Computed values

According to r²SCAN+D4, CN4S3 in No. 1 has an E_form of 0.6 eV atom⁻¹.

At the r2SCAN level, Lu2Ni14Si3 in R-3m shows a volume per atom of 12 Å3/atom.

At the the RPA on formation and cohesion (on PBEsol's orbitals) level, IF7 in Aea2 shows a RPA formation energy of -1.19 eV atom⁻¹ and a cohesive energy in the random-phase approximation of 1.84 eV atom⁻¹.

According to PBEsol, Fe2CaAsN in No. 63 has an E_form of -0.7 eV atom⁻¹.

At the r2SCAN level, CuNb2C MAX phase shows a volume per atom of 14 Å3/atom.

At the r2SCAN level, TaAgO3 in No. 167 shows a proportion of oxygen p states at the valence band edge of 46 % and an Ag d-orbital contribution to the top of the valence band of 52 %.

According to PBE, BeCo2Ti in No. 225 has an E_form of -0.4 eV atom⁻¹.

According to PBEsol+U+V (U and V by linear response), Ag2XeF6 in No. 64 (element: Ag) has a maximum local magnetic moment (PBEsol+U+V) of 0.55 μ_B.

At the r²SCAN+rVV10 level, MgTh2H6 in No. 139 shows a volume per atom of 12 Å3/atom.

At the r2SCAN level, Ru3As2P4 in No. 58 shows a theoretical density of 6.95 g/cm3, a formation energy with respect to competing phases of 8 meV per atom and a cohesive energy per atom of 4.84 eV atom⁻¹.

According to r2SCAN, Ba3RhSe5 in P63/mcm has a volume per atom of 28 Å3/atom.

At the r2SCAN level, Co17Y2C in No. 12 shows a magnetic moment per atom of 1.4 Bohr magnetons per atom.

At the PBE level, ThCs2I6 in No. 164 shows a theoretical density of 4.44 g/cm3, a formation energy with respect to competing phases of -54 meV per atom and a cohesive energy per atom of 3.17 eV atom⁻¹.

At the HSE06 level, orthorhombic Sr2Si in Pnma shows a theoretical smallest direct band-gap energy Eg,dir of 0.81 eV.

At the HSE06 level, TlLuSe2 in P63/mmc shows a theoretical band gap of 1.4 eV.

At the r2SCAN level, SnHgLi2 in No. 216 shows a volume per atom of 19 Å3/atom.